Simulation summary

cubic MgMo2O4 [Fd-3m, no. 227] by Boltzmann equation in r2SCAN+U (remark: without scattering by spins) → ratio of the best direction's lattice thermal conductivity to the worst's at 300 K by the Boltzmann equation in r2SCAN+U 1.00, lattice thermal conductivity in its worst direction at 300 K by the Boltzmann equation in r2SCAN+U 30.16 W/(m K), mean lattice thermal conductivity at 300 K by the Boltzmann equation in r2SCAN+U 30.16 W/(m K), mean lattice thermal conductivity in r2SCAN+U at 300 K in grains of 50 nm 9.4 W/(m K)
orthorhombic ZrGeTe4 [Cmc21, no. 36] by r2SCAN+rVV10 → shear modulus 20 GPa, Young's modulus 49 GPa